We ran r²SCAN, from the Fermi surface on Ta5CuGe2 in I4/mcm and found that its mean plasma energy ħω_p is 3.25 eV.
When Hf3TaC4 in R-3m, rhombohedral is calculated with r²SCAN, from the Fermi surface, the mean plasma energy ħω_p is 4.90 eV.
We ran r²SCAN+rVV10, from the Fermi surface on LiHf2S4 in Fd-3m and found that its mean plasma energy ħω_p is 2.89 eV.
We ran r²SCAN, from the Fermi surface on Mg3AlHfTi3N8 in R-3m and found that its mean plasma energy ħω_p is 3.07 eV.